Computed values

Task: estimate the a mean-field microkinetic model on rev-vdW-DF2 (worse than guessing on published processes) result for thermal ALD of NiAl on Al/Ni-terminated NiAl(110) from Ni(EtCp)2, then AlI3, then H2 (doses: 10 Pa for 2 s then 100 Pa for 10 s then 100 Pa for 10 s, with 5 s purges) (remark: this model missed its lab check; growth from the precursor alone may be false; the model has no sink for the precursor's carbon, so any that stays limits growth; by-products leave only because the model's crowding weakens their binding; self-limited growth, off the film's composition; the amount may depend on the film's assumed reach; the precursor alone deposits more if its residues can form a compound; growth that counts as self-limited may still rise with the dose).
Answer: net areal density of Al atoms added per cycle at 400 °C 15 atoms/nm² and net areal density of Ni atoms added per cycle at 400 °C 22 atoms/nm²

Q: What does ωB97M-V//ωB97X-D3(BJ) give for the gas-phase dissociation Te(tBu)2⁺ → Te(tBu) + tBu⁺ (remark: not checked against measurements)?
A: The reaction energy for dissociation at 0 K is 1.23 eV.

Q: What does transition-state theory on ωB97M-V//r2SCAN+rVV10 give for dichlorobis(cyclopentadienyl)hafnium adsorbed on a full inhibitor layer of bis(dimethylamino)dimethylsilane (bound by SiMe2(NMe2)2 + H* → SiC4H12N* + C2H7N; 2.1 per nm²), less one molecule per cell, on amorphous SiO₂ film surface with an areal OH density of 4.1/nm² (1.45 nm² surface unit cell, gas-phase pressure of 10 Pa) (remark: not checked against measurements; one patch of a glass that a learned potential made; the reference layer relaxed to a lower form; the slab has a lower form; with estimated vibrations)?
A: The log10 of the equilibrium fractional coverage of the molecular (non-dissociated) precursor state at 250 °C, ignoring its reactions is -5.2.

Task: estimate the r2SCAN-D4//PBE0-D3(BJ) result for the gas-phase reaction MoCp(allyl)(CO)2 + H2 → MoCpH(CO)2 + propene (remark: not checked against measurements; a ground state's spin is unsure).
Answer: reaction enthalpy at 298 K 140.0 kJ mol⁻¹

Q: What does r²SCAN give for Ga-La co-doped wurtzite AlN with 16.7% Ga and 16.7% La on the cation sites (zero pressure, one Al₃₂Ga₈La₈N₄₈ SQS) (remark: the same calculation in r2SCAN+rVV10 missed its lab check)?
A: The k_t² is 3.3 %.

Task: estimate the LAK on r2SCAN geometries result for an O atom (bonded to 4 Zn; 2.55 Å from the defect) at interstitial H (charge -1; as H on metal; nearest metals Zn at 1.7 Å, Zn at 1.7 Å, Zn at 2.6 Å, Zn at 2.6 Å and Zn at 2.7 Å) in indium zinc oxide (amorphous, 1 In per 3 Zn) (remark: such values missed their lab check; a learned potential made the glass; usually not the lowest form at this charge).
Answer: nuclear quadrupole coupling constant C_Q of ¹⁷O -1.30 MHz

Q: What does rev-vdW-DF2 give for atomic Mo adlayer on Si-terminated tetragonal MoSi₂(112) (slab area 1.24 × 10⁻¹⁴ cm² per cell) (remark: not checked against measurements)?
A: The mean formation energy per adsorbate under Mo-rich conditions (μ_Mo of the bulk solid) at 0.8 nm⁻² is 0.70 eV, the mean formation energy per adsorbate under Mo-rich conditions (μ_Mo of the bulk solid) at 3.2 nm⁻² is 0.60 eV, the mean formation energy per adsorbate under Mo-rich conditions (μ_Mo of the bulk solid) at 4.8 nm⁻² is 0.57 eV, the mean formation energy per adsorbate under Mo-rich conditions (μ_Mo of the bulk solid) at 6.5 nm⁻² is 0.58 eV, the mean formation energy per adsorbate under Mo-rich conditions (μ_Mo of the bulk solid) at 17.7 nm⁻² is 0.58 eV and the mean formation energy per adsorbate under Mo-rich conditions (μ_Mo of the bulk solid) at 19.4 nm⁻² is 0.59 eV.

Task: estimate the r²SCAN result for an added oxygen atom in amorphous W₂C (in one cell, at the most stable site, with nearby atoms W 2.07, W 2.08, W 2.12, W 2.14, W 2.19 Å away) (remark: a learned potential made the glass).
Answer: Bader charge on O -1.28 e, approximate volume change per added O atom 8.0 Å^3 and greatest distance moved by a host atom (one of the tungsten atoms) 0.38 Å

Task: estimate the GGA-PBEsol result for Ga-doped tetragonal (P42/nmc) Hf₀.₅Zr₀.₅O₂ with Ga on 6.25% of cation sites and compensating vacancies on 1.56% of O sites (εxx = εyy = +1% referred to the polar phase's (111) plane, this phase's own lowest-energy orientation, one SQS realization, Hf₁₅Zr₁₅Ga₂O₆₃) (remark: the same calculation in r2SCAN+rVV10 missed its lab check; the tetragonal cell is distorted, and is tetragonal only on average).
Answer: orientationally averaged static dielectric constant, clamped cell 35.9, static κ normal to the film at fixed strain, fourfold axis about 55° off the film normal 33.5, minimum principal static dielectric constant (clamped, constant strain) 20.6, middle principal static relative permittivity at fixed strain 41.1 and highest principal static relative permittivity at constant strain 46.0

Task: estimate the ωB97M-V/SMD//B3LYP-D4 result for the aqueous reaction HF + Ge(OH)3(SnH3) → GeF(OH)3 + SnH4 (undissociated molecules at 1 mol/L in pure water, no explicit solvent) (remark: checked against only a few measurements; the continuum hydrates HF too weakly).
Answer: free-energy change ΔG from reactants to products at 25 °C -19.3 kJ mol⁻¹ and reaction energy (electronic, no ZPE or thermal corrections) -8.1 kJ mol⁻¹

Task: estimate the ωB97M-V//ωB97X-D3(BJ) result for gaseous CHClI⁺ (cation of: chloroiodomethyl radical).
Answer: lowest-energy spin multiplicity 1

Task: estimate the scalar-relativistic r2SCAN result for an isolated pair of neutral Kr and Ta atoms (lowest electronic state found).
Answer: HOMO energy at 0.8 Å -3.48 eV, HOMO energy at 0.9 Å -3.50 eV, HOMO energy at 1 Å -3.54 eV, HOMO energy at 1.1 Å -4.40 eV, HOMO energy at 1.2 Å -4.03 eV and HOMO energy at 1.3 Å -3.21 eV

Task: estimate the scalar-relativistic ωB97M-V result for an isolated pair of neutral Rh and Ta atoms (lowest electronic state found, head-on collision, by centre-of-mass energy) (remark: not checked against measurements; lacks spin-orbit coupling, which matters here).
Answer: closest-approach distance at 1 eV 1.693 Å, closest-approach distance at 3 eV 1.645 Å, closest-approach distance at 10 eV 1.531 Å, closest-approach distance at 30 eV 1.372 Å and closest-approach distance at 100 eV 1.154 Å

Task: estimate the PBEsol on rescaled r2SCAN geometries result for H at an interstitial site in tetragonal IrO₂ in P4₂/mnm (p(H₂) = 1 bar, compound formation neglected) (remark: not checked against measurements).
Answer: log₁₀ solubility of H (H/host atomic ratio) at 100 °C -6.5, log₁₀ solubility of H (H/host atomic ratio) at 400 °C -5.2 and log₁₀ solubility of H (H/host atomic ratio) at 800 °C -4.6

Q: What does r2SCAN+rVV10 give for the reaction HfCl4 → HfCl3* + Cl* (dissociative adsorption) on adsorbate-free AlN(10-10) (slab model with a 0.93 nm² lateral cell)?
A: The ZPE contribution to the adsorption energy of the precursor state before reaction is 0.03 eV.

Task: estimate the transition-state theory on r2SCAN+rVV10 (no better than guessing on published processes) result for the initial uptake of MoOCl4 with no inhibitor on bare Mo(110) vs. hydroxylated m-ZrO₂(-111), σ(μ-OH) = 4.5 nm⁻² (P_prec = 10 Pa) (remark: this method missed its lab check on sticking probabilities; first steps on ideal surfaces, not a film's selectivity; this approach missed its lab check on selectivity; uptake on Mo(110) may be too high).
Answer: orders of magnitude by which uptake on Mo(110) is faster than on ZrO₂ at 250 °C 0.0, orders of magnitude by which uptake on Mo(110) is faster than on ZrO₂ at 400 °C 0.0 and orders of magnitude by which uptake on Mo(110) is faster than on ZrO₂ at 550 °C 0.0

Task: estimate the r2SCAN on HSE06 geometries result for the complex formed by a Ge-on-Ga substitution and a Ga vacancy defect in β-Ga₂O₃ (charge -1, spin 1/2, on the Ga site with 4 O at a mean 1.84 Å and the Ga site with 4 O at a mean 1.84 Å, about Cs symmetry, nucleus: Ge with 6 O at 1.84 to 1.95 Å, part of the defect, 3.82 Å from the atom with the most spin) (remark: this charge is never the stable one; the isotropic part lacks core polarization).
Answer: isotropic component of the germanium-73 hyperfine tensor 0.79 MHz and ⁷³Ge dipolar hyperfine constant T (A∥ = a_iso + 2T) -0.06 MHz

Task: estimate the r2SCAN+rVV10 with HSE06 band edges result for a B-on-Mo substitution in 2H-MoSe₂ in P6₃/mmc (growth conditions chosen to minimise the dopant's formation energy, chemical potentials of -0.44 eV (B) and -2.2 eV (Mo) referenced to the elements) (remark: a lower state may be missing; not checked against measurements).
Answer: ΔEf(q = 0) with the Fermi energy at the VBM 3.19 eV, ΔEf(q = -1) with the Fermi energy at the VBM 3.80 eV and formation energy with the Fermi level at midgap 3.11 eV

Task: estimate the ωB97M-V/C-PCM//B3LYP-D4 result for the aqueous cleavage of the Si-Ge bond of SiH(SiH3)2-GeH3 (a cluster model of SiGe) by OH⁻ (3 further explicit waters, etchant at 1 mol/L, associative path) (remark: this method missed its lab check; the change with temperature is unreliable; ωB97M-V's barriers for Ge and SiGe are far above those from measured etch rates).
Answer: log10 of the pseudo-first-order Eyring rate constant per bond in s⁻¹ at 80 °C and 1 mol/L etchant 3.9

Task: estimate the harmonic transition-state theory on RPBE//rev-vdW-DF2 result for the reaction cyclo[CH2CH2CHCHCH]* → CpH* + H* on Hf/N-terminated HfN(100) (remark: the program warned about an electronic state).
Answer: log10 of the forward rate constant in s⁻¹ at 200 °C 4.2, log10 of the forward rate constant in s⁻¹ at 300 °C 5.8, log10 of the forward rate constant in s⁻¹ at 400 °C 7.0 and base-10 logarithm of the per-site reverse rate constant in s⁻¹ at 300 °C and unit coverages 4.7

Task: estimate the ωB97M-V without VV10//ωB97X-D3(BJ) result for gaseous GaH(NH3) (name: amminehydridogallium).
Answer: dipole moment μ 3.94 D

Q: What does LAK on r2SCAN geometries give for SiGe (F-43m) with 6.25% of the Ge atoms replaced by Sb (1.5×10²¹ cm⁻³) (non-SOC calculation, ordered alloy host at its undoped r2SCAN lattice constants, periodic neutral impurity array) (remark: not checked against measurements)?
A: The number of conduction electrons per impurity atom is 1.

Q: What does PBE0-D3(BJ) give for gaseous Cu(iPr-fmd)2 (iPr-fmd: N,N'-diisopropylformamidinato)?
A: The molecular dipole moment is 0.00 D, the orbital energy of the HOMO is -5.54 eV, the calculated E_LUMO − E_HOMO is 3.86 eV, the ZPE is 1135.5 kJ mol⁻¹, the standard entropy S° at 298 K is 689 J/(mol K) and the wavenumber of the strongest IR-active mode in the harmonic approximation is 1660 1/cm.

Q: What does r²SCAN give for zirconium on the copper sublattice at the γus configuration for (111) slip by 1/6[11-2] in cubic Cu in Fm-3m (remark: not checked against measurements)?
A: The E_seg at the site nearest the fault plane, negative for binding is -0.137 eV and the change in fault energy per 1% of sites, estimated for a dilute random solid solution is -7.4 mJ/m².

Q: What does r2SCAN+rVV10 give for polar Pca2₁ ZrO₂ containing Y on 6.25% of cation sites together with compensating O-site vacancies on 1.56% of O sites ((001) film, biaxial strain ε = +2%, one quasi-random cation arrangement in a Zr₃₀Y₂O₆₃ cell)?
A: The ECN(Y) is 6.3, the mean Y bond length is 2.278 Å, the ECN(Zr) is 6.5, the mean Zr bond length is 2.153 Å, the ECN(O) is 3.3 and the mean O bond length is 2.159 Å.

Task: estimate the HSE06 on r2SCAN geometries result for an In atom (neighbours O at 2.09, 2.10, 2.15, 2.15 and 2.27 Å; nearest metal Zn at 3.09 Å; 5.23 Å from the defect) at an O vacancy (charge +1; the missing O was bonded to 3 In and 1 Zn; nearest metals Zn at 1.8 Å, In at 2.2 Å, In at 2.3 Å, In at 2.5 Å and In at 3.6 Å) in amorphous oxide with a metal composition of In:Ga:Zn = 5:1:3 (remark: a learned potential made the glass; it may ionize in a larger cell; this form is never the stable one in HSE06).
Answer: s-projected atomic spin population (PAW sphere) 0.003 electrons, spin-up minus spin-down p occupancy of the atom's PAW sphere 0.001 electrons and on-site d spin population (PAW sphere) 0.000 electrons

Q: What does scalar-relativistic ωB97M-V give for a two-atom system of uncharged Mn and Nb in free space (lowest electronic state found, relative to the separated-atom limit) (remark: not checked against measurements)?
A: The pair potential V(r) at r = 1.2 Å is 30.06 eV, the pair potential V(r) at r = 1.3 Å is 16.00 eV, the pair potential V(r) at r = 1.4 Å is 7.957 eV, the pair potential V(r) at r = 1.5 Å is 3.677 eV, the pair potential V(r) at r = 1.6 Å is 1.547 eV and the pair potential V(r) at r = 1.8 Å is -0.134 eV.

Task: estimate the r2SCAN+rVV10 result for the 180° domain wall on (010) in polar orthorhombic (Pca21) ZrO2 (with the tetragonal pattern reversed and the polar layers in register, which is locally Pbca, at +2% biaxial strain across the polar axis) (remark: not checked against measurements).
Answer: areal energy density of the domain wall 25.7 mJ/m², domain-wall migration barrier for a one-step move of the whole wall, oxygen crossing the cation plane 208.6 mJ/m², field that removes the barrier for the whole wall to move at 0 K (with oxygen crossing the cation plane) 12 MV/cm, ΔP across the wall, with O crossing the cation plane 139.9 μC/cm² and dilatation normal to the domain wall -4 pm

Q: What does TASK on r2SCAN geometries give for SnO₂ (P42/mnm) doped on the Sn site at an atomic ratio W/(W+Sn) of 6.25% (1.7×10²¹ cm⁻³) (periodic charge-neutral doping, pristine r2SCAN lattice constants, SOC not included) (remark: not checked against measurements; dopant states pin the Fermi level, so the carrier count is an estimate)?
A: The mean energy of the minority-spin W d level in the conduction band (above the valence band edge) is 5.47 eV, the bottom of the minority-spin W d level in the conduction band (above the valence band edge) is 4.80 eV, the top of the minority-spin W d level in the conduction band (above the valence band edge) is 5.99 eV, the minority-spin W d-level occupancy in the CB is 0.0 % and the share on W of the minority-spin W d level in the conduction band is 62 %.

Task: estimate the r2SCAN+rVV10 result for vacancy-compensated Yb-doped HfO₂ (monoclinic, P21/c) with 6.25% Yb on cation sites and 1.56% vacancies on O sites (zero pressure, one Hf₃₀Yb₂O₆₃ SQS).
Answer: ECN(Yb) 6.3, mean Yb bond length 2.210 Å, ECN(Hf) 6.7, mean Hf bond length 2.125 Å, ECN(O) 3.4 and mean O bond length 2.129 Å

Task: estimate the r²SCAN result for a Zn atom (bonded to 4 O; 3.79 Å from the defect) at an O vacancy holding one H (charge -1; as H on metal; the missing O was bonded to 1 In, 1 Ga and 1 Zn; nearest metals Ga at 1.9 Å, Zn at 1.9 Å, In at 2.2 Å, In at 3.5 Å and Ga at 3.5 Å) in amorphous In-Ga-Zn oxide (In:Ga:Zn = 2:1:2) (remark: such values missed their lab check; a learned potential made the glass; it may ionize in a larger cell; metals trap two of the electrons, and in HSE06 such forms are almost never as stable as charge +1; the sign means little, as η is near 1).
Answer: ⁶⁷Zn C_Q 14.1 MHz and asymmetry ηQ of the quadrupole coupling tensor 0.94

Task: estimate the HSE result for interstitial C near the interface of SiO2 on the polar faces of 4H-SiC (2.2 Å into the amorphous SiO2 from interface 2, the C face, (000-1), of 4H-SiC against SiO2, bonded to 2 O + 1 Si at charge +2, bonded to 1 O + 2 Si at charge -2) (remark: one site in one model; a metastable level; includes a wider rearrangement of the stack; this method missed its lab check).
Answer: Fermi level above the 4H-SiC VBM at which charge states +2 and +1 have equal formation energy 0.77 eV, (+2/+1) level below EC of 4H-SiC 2.36 eV, +2/+1 trap level above the valence band edge of amorphous SiO₂ 3.04 eV, EC − Et (+2/+1, a-SiO₂) 4.43 eV, Fermi level above the 4H-SiC VBM at which charge states +1 and 0 have equal formation energy 0.69 eV and (+1/0) level below EC of 4H-SiC 2.45 eV